Calculated properties

The point defect O<sub>C</sub> in TiTa<sub>2</sub>C<sub>2</sub> in C2/c, monoclinic (on 1 of 12 sublattice sites) was studied in DFT-HSE06, where its density of states N(E) averaged over approximately E<sub>F</sub> ± 0.4 eV equals 0.382 states/eV per atom.

Cl substituting for Se (site 2 of 2) in Cd3S2Se in R3 (1 in 4) was studied in DFT-HSE06, where its computed largest spacing between adjacent energy levels near the Fermi level equals 1.582 eV and its computed highest occupied to lowest unoccupied eigenvalue gap equals 0.000 eV.

Y3PtAg2 in P4/mmm was studied in DFT-r2SCAN, where its density of states N(E) averaged over approximately E<sub>F</sub> ± 0.4 eV equals 0.641 states/eV per atom.

Within DFT-HSE06, the (10-10) surface plane of manganese monogermanide in P6/mmm, hexagonal (7.2 Å thick film) is found to have a work function Φ of 4.39 eV.